A W dopant on a Mo site (11-fold site) in monoclinic Mo3Al8 (space group C2/m, no. 12) (1 in 9) was studied in GGA-PBEsol (remark: doubtful: the average over energy may be far from the value at the Fermi level itself, and can even change the other way), where its density of states within about 0.4 eV of the Fermi level equals 0.204 states/eV per atom.
Within GGA-PBEsol, a neutral Ni-on-Mg antisite in hexagonal Mg2Ni3In3 (space group P63/mcm, no. 193) (32-atom cell) is found to have a density of states within about 0.4 eV of the Fermi level of 0.515 states/eV per atom.